First-principles data

compound, case, theory, remark, result
"Ir(111)-(2×2)-O (θ = 1/4, fcc sites)", "Ga atom (in C2H5Ga; bonded to C, and to O and 2 Ir of the surface) of reacted GaEt3 (split into C2H5Ga (on Ir and O), C2H5 (on O) and C2H5 (on Ir)), coverage = 0.98/nm2", r2SCAN ΔSCF on r2SCAN+rVV10 geometries, not checked against measurements; other products may be lower, "core-level Ga 2p3/2 binding-energy shift (relative to Ga bonded to 3 C in gaseous GaEt3, after adding the adsorbate-free surface's work function) -0.97 eV; initial-state part of the Ga 2p3/2 shift (relative to Ga bonded to 3 C in gaseous GaEt3, after adding the adsorbate-free surface's work function) 1.68 eV; final-state (screening) part of the Ga 2p3/2 shift (relative to Ga bonded to 3 C in gaseous GaEt3, after adding the adsorbate-free surface's work function) -2.65 eV"
clean β-Ga₂O₃(010) slab, "surface Ga atom (bonded to 3 O, and to Cl of the adsorbate; 0.1 Å above the adsorbate-free surface's top heavy atom) beside the adsorbed product of the step MoO2Cl2 → MoO2Cl* + Cl*, coverage = 0.73/nm2", PBEsol ΔSCF on r2SCAN+rVV10 geometries, "its lab check passed, but had no case like this; the surface is metastable, as it has a lower form; the product may have lower forms", Ga 2p3/2 relative binding energy (substrate line set to zero) 0.12 eV
clean Si(100)-p(2×2) with buckled dimers, "Ga atom (in C4H10Ga; bonded to 2 C, and to Si of the surface) of reacted GaEt3 (split into C4H10Ga (on Si) and C2H5 (on Si)), coverage = 0.85/nm2", PBEsol ΔSCF on r2SCAN+rVV10 geometries, not checked against measurements; other products may be lower, core-level Ga 2p3/2 binding-energy shift (relative to Ga bonded to 3 C in gaseous GaEt3) -0.97 eV
bare a-InGaZnO₄ surface, "surface Ga atom (bonded to 3 O, and to N of the adsorbate; 1.1 Å below the adsorbate-free surface's top heavy atom) beside reacted SiH3(NiPr2) (split into C6H16NSi (on Ga and O) and H (on Zn)), coverage = 0.86/nm2", PBEsol ΔSCF on r2SCAN+rVV10 geometries, "its lab check passed, but had no case like this; one small patch, and a learned potential made the glass; other products may be lower", Ga 2p3/2 relative binding energy (substrate line set to zero) 1.00 eV
"TiN(111), with a full layer of O in the places of the next N, and H on one O in three", "Ga atom (bonded to 3 C, and to O of the surface) of intact adsorbed GaEt3, coverage 1.08 per nm²", r2SCAN ΔSCF on r2SCAN+rVV10 geometries, not checked against measurements; an idealized termination; the hole is probably overscreened in this small cell, "core-level Ga 2p3/2 binding-energy shift (relative to Ga bonded to 3 C in gaseous GaEt3, after adding the adsorbate-free surface's work function) -2.63 eV; final-state (screening) part of the Ga 2p3/2 shift (relative to Ga bonded to 3 C in gaseous GaEt3, after adding the adsorbate-free surface's work function) -1.51 eV"
amorphous SiO2 with 4.1 OH per nm², "Ga atom (in a molecule with no bond to the surface; bonded to 3 C) of intact adsorbed GaMe3, coverage 0.69 per nm²", r2SCAN ΔSCF on r2SCAN+rVV10 geometries, "not checked against measurements; one small patch, and a learned potential made the glass; the surface is metastable, as it has a lower form", Ga 2p3/2 binding energy shift relative to Ga bonded to 3 C in gas-phase trimethylgallium -0.91 eV; initial-state part of the Ga 2p3/2 shift (relative to Ga bonded to 3 C in gaseous GaMe3) -0.14 eV; final-state (screening) part of the Ga 2p3/2 shift (relative to Ga bonded to 3 C in gaseous GaMe3) -0.77 eV
amorphous HfO₂ surface with OH at an areal density of 6.7 nm⁻², "Ga atom (bonded to 3 C, and to O of the surface) of intact adsorbed GaMe3, coverage = 0.84/nm2", HSE06 ΔSCF on r2SCAN+rVV10 geometries, "not checked against measurements; one small patch, and a learned potential made the glass", Ga 2p3/2 binding energy shift relative to Ga bonded to 3 C in gas-phase trimethylgallium -2.67 eV
gaseous triisopropylgallium (Ga(iPr)3), "Ga atom (bonded to 3 C), molecule in vacuo", RPBE ΔSCF on r2SCAN+rVV10 geometries, "its lab check passed, but lacked some of these elements", Ga 2p3/2 binding energy shift relative to Ga bonded to 3 C in gas-phase trimethylgallium -0.62 eV
gaseous chlorodimethylgallium (GaMe2Cl), "Ga atom (bonded to 2 C and Cl), molecule in vacuo", HSE06 ΔSCF on r2SCAN+rVV10 geometries, "its lab check passed, but lacked some of these elements", Ga 2p3/2 binding energy shift relative to Ga bonded to 3 C in gas-phase trimethylgallium 1.09 eV
gaseous triethylgallium (GaEt3), "Ga atom (bonded to 3 C), isolated molecule", PBEsol ΔSCF on r2SCAN+rVV10 geometries, "its lab check passed, but lacked some of these elements", Ga 2p3/2 binding energy shift relative to Ga bonded to 3 C in gas-phase trimethylgallium -0.41 eV
pristine (010) facet of Pnma NiSi (smallest lattice constant b), "Ga atom (bonded to 3 C, and to 2 Ni of the surface) of intact adsorbed GaEt3, coverage = 0.89/nm2", r2SCAN ΔSCF on r2SCAN+rVV10 geometries, "not checked against measurements; the thin slab distorts; the surface is metastable, as it has a lower form; partly dissociated, with a bond stretched by over 18%; at best metastable, as a reacted form is lower", "core-level Ga 2p3/2 binding-energy shift (relative to Ga bonded to 3 C in gaseous GaEt3, after adding the adsorbate-free surface's work function) -1.86 eV; initial-state part of the Ga 2p3/2 shift (relative to Ga bonded to 3 C in gaseous GaEt3, after adding the adsorbate-free surface's work function) 0.72 eV; final-state (screening) part of the Ga 2p3/2 shift (relative to Ga bonded to 3 C in gaseous GaEt3, after adding the adsorbate-free surface's work function) -2.58 eV"
clean GaN(101̄0) surface, "surface Ga atom (bonded to 3 N, and to O of the adsorbate; level with the adsorbate-free surface's top heavy atom) beside reacted acetic acid (split into C2H3O2 (on Ga) and H (on N)), coverage = 1.01/nm2", PBEsol ΔSCF on r2SCAN+rVV10 geometries, "its lab check passed, but had no case like this; other products may be lower", Ga 2p3/2 relative binding energy (substrate line set to zero) 0.28 eV